First-principles data

Q: What does DFT-r2SCAN give for MgRu$_2$As$_2$ (space group I4/mmm)?
A: The lightness (L*) is 74, the colour parameter a* is -7, the b* (CIELAB color) is 4 and the CIELAB chroma C* is 8.

Q: What does DFT-r2SCAN give for Sr3Au2Ga9 (space group Immm)?
A: The lightness (L*) is 83, the colour parameter a* is -1, the b* (CIELAB color) is -1 and the CIELAB chroma C* is 1.

Task: estimate the DFT-r2SCAN result for Pd8In2Sb (space group C2/m).
Answer: lightness (L*) 79, colour parameter a* 1, b* (CIELAB color) 6 and CIELAB chroma C* 6

Task: estimate the DFT-r2SCAN result for Y$_2$TiIr$_4$Ge$_3$ (space group P-4m2).
Answer: lightness (L*) 73, colour parameter a* -1, b* (CIELAB color) -2 and CIELAB chroma C* 2

Q: What does DFT-r2SCAN give for PtZn$_2$Al (space group Pmmn)?
A: The lightness (L*) is 79, the colour parameter a* is 1, the b* (CIELAB color) is 0.00 and the CIELAB chroma C* is 1.

Task: estimate the DFT-r2SCAN result for Tc$_2$P$_3$ (space group C2/m).
Answer: lightness (L*) 72, colour parameter a* 0.00, b* (CIELAB color) 1 and CIELAB chroma C* 1

Task: estimate the DFT-r2SCAN result for WCr4Ga (space group F-43m).
Answer: lightness (L*) 82, colour parameter a* -1, b* (CIELAB color) -1 and CIELAB chroma C* 2

Task: estimate the DFT-r2SCAN result for MnNi$_3$Al$_2$ (space group P-3m1).
Answer: lightness (L*) 77, colour parameter a* 0.00, b* (CIELAB color) 8 and CIELAB chroma C* 8

Q: What does DFT-r2SCAN give for Mg$_{14}$ZrNi (space group P-6m2)?
A: The lightness (L*) is 88, the colour parameter a* is 1, the b* (CIELAB color) is 1 and the CIELAB chroma C* is 1.

Q: What does DFT-r2SCAN give for HfPd$_7$Ga$_2$ (space group I4/mmm)?
A: The lightness (L*) is 82, the colour parameter a* is -2, the b* (CIELAB color) is 1 and the CIELAB chroma C* is 2.

Task: estimate the DFT-r2SCAN result for Hf$_3$Zr$_3$CuSb$_2$ (space group P-62m).
Answer: lightness (L*) 77, colour parameter a* -2, b* (CIELAB color) 5 and CIELAB chroma C* 5

Task: estimate the DFT-r2SCAN result for Ca2CuGe3 (space group Fmmm).
Answer: lightness (L*) 74, colour parameter a* -2, b* (CIELAB color) -2 and CIELAB chroma C* 3

Task: estimate the DFT-r2SCAN result for Ca$_2$Pt (space group P-62m).
Answer: lightness (L*) 81, colour parameter a* -4, b* (CIELAB color) 23 and CIELAB chroma C* 23

Task: estimate the DFT-r2SCAN result for V$_6$GeP (space group Pm-3).
Answer: lightness (L*) 82, colour parameter a* 0.00, b* (CIELAB color) 2 and CIELAB chroma C* 2

Q: What does DFT-r2SCAN give for ScCuGe (space group P-62m)?
A: The lightness (L*) is 75, the colour parameter a* is 0.00, the b* (CIELAB color) is 2 and the CIELAB chroma C* is 2.

Task: estimate the DFT-r2SCAN result for Sc$_4$GeTe$_2$Se (space group P2/m).
Answer: lightness (L*) 66, colour parameter a* 2, b* (CIELAB color) 5 and CIELAB chroma C* 6

Task: estimate the DFT-r2SCAN result for 6H-CaAlSi.
Answer: lightness (L*) 70, colour parameter a* -4, b* (CIELAB color) 1 and CIELAB chroma C* 4

Task: estimate the DFT-r2SCAN result for WPd12Ga3 (space group P4/mmm).
Answer: lightness (L*) 83, colour parameter a* 3, b* (CIELAB color) 0.00 and CIELAB chroma C* 3

Task: estimate the r²SCAN+rVV10 result for La$_2$SnSb$_4$ (space group P-4m2).
Answer: lightness (L*) 72, colour parameter a* 0.00, b* (CIELAB color) -5 and CIELAB chroma C* 5

Q: What does DFT-r2SCAN give for Mn2FeNiN (space group P4/mmm)?
A: The lightness (L*) is 74, the colour parameter a* is 0.00, the b* (CIELAB color) is 2 and the CIELAB chroma C* is 2.

Task: estimate the DFT-r2SCAN result for BaNb$_4$O$_5$F (space group P4/mmm).
Answer: lightness (L*) 71, colour parameter a* -11, b* (CIELAB color) 13 and CIELAB chroma C* 17

Task: estimate the DFT-r2SCAN result for Zr$_2$CuGa$_2$ (space group P4/mbm).
Answer: lightness (L*) 77, colour parameter a* 1, b* (CIELAB color) 1 and CIELAB chroma C* 1

Q: What does r²SCAN+U give for FeRu$_2$O$_6$ (space group P4$_2$/mnm)?
A: The lightness (L*) is 67, the colour parameter a* is -2, the b* (CIELAB color) is 3 and the CIELAB chroma C* is 4.

Task: estimate the DFT-r2SCAN result for Sc$_3$Rh$_3$Ge$_2$Si (space group P-62m).
Answer: lightness (L*) 72, colour parameter a* 5, b* (CIELAB color) -2 and CIELAB chroma C* 5